DFT results

According to r²SCAN+rVV10, one HF molecule in carbon-doped oxide (SiCOH) with two CH3 for every three Si (amorphous Si27C18O45H54 model) (TS at the bottleneck of a single cell, center 2.43 Å from the nearest atom of the guest-free glass, closest contact d(H···H) = 2.20 Å) (remark: the glass is a bond-switching model; a lower path may be missing) has a molecular Bader charge of -0.02 e, a molecular bond length d of 0.933 Å, a greatest distance moved by any atom of the glass of 0.23 Å and a glass strain energy of 0.02 eV. At the r²SCAN+rVV10 level, one H2 molecule in borophosphosilicate glass (Si28B6P4O75, B:P:Si = 3:2:14) (at rest in the lowest-energy site of one cell, centered 2.86 Å from the nearest atom of the pristine glass, shortest contact H–B 2.84 Å) (remark: the glass is a bond-switching model) shows a molecular Bader charge of 0.00 e, a molecular bond length d of 0.746 Å, a greatest distance moved by any atom of the glass of 0.02 Å and a glass strain energy of 0.00 eV.